Calculations on Nb4N5(001) on top of AlN(10-10) with r2SCAN+rVV10 (remark: this method failed a lab check: work of separation) yield a work of separation of 1.89 J/m².
With r2SCAN+rVV10, we obtain for I4/mcm W5Si3(100) on Pna21 MgSiN2(100), fit 2 (remark: this method failed a lab check: work of separation) a work of separation of 1.82 J/m².
With r2SCAN+rVV10, we obtain for Na(100) on top of LuRh2(100), lattice match 4 a work of separation of 1.54 J/m², a shortest distance across of 2.83 Å and a contact potential of -1.83 eV.
With r2SCAN+rVV10, we obtain for CaP(10-10) on top of GaAs(110) a work of separation of 1.13 J/m², a shortest distance across of 2.46 Å and an interface dipole of -1.97 eV.
With r2SCAN+rVV10, we obtain for BaPd(010) on top of Bi2Ir2O7(100) a work of separation of 2.35 J/m², a shortest distance across of 2.38 Å and a contact potential of -2.59 eV.
With r2SCAN+rVV10, we obtain for C2/c ZnSiO3(010) on Immm RbO(011) a work of separation of 0.603 J/m², a shortest distance across of 1.93 Å and an interface dipole of 2.20 eV.
Calculations on NaHF2(01-12) on top of GaAs(110) with r2SCAN+rVV10 yield a work of separation of 0.230 J/m², a shortest distance across of 2.03 Å and an interface dipole of -0.614 eV.
With r2SCAN+rVV10, we obtain for P-6m2 MoC(10-10) on I4/mmm RbAgO(110) (remark: this method failed a lab check: work of separation) a work of separation of 0.737 J/m².
Calculations on MgAg(100) on top of SrY2O4(001) with r2SCAN+rVV10 (remark: this method failed a lab check: work of separation) yield a work of separation of 1.24 J/m².
Calculations on TiN(100) on top of BaTe2(101) with r2SCAN+rVV10 (remark: this method failed a lab check: work of separation) yield a work of separation of 0.906 J/m².
With r2SCAN+rVV10, we obtain for NdMg2(111) on top of Co2FeAl(111) a work of separation of 3.11 J/m², a shortest distance across of 2.44 Å and a contact potential of -0.753 eV.
With r2SCAN+rVV10, we obtain for I-42m Zr3GeO8(001) on P2/c InNbO4(010) a work of separation of 2.30 J/m², a shortest distance across of 2.18 Å and an interface dipole of 0.845 eV.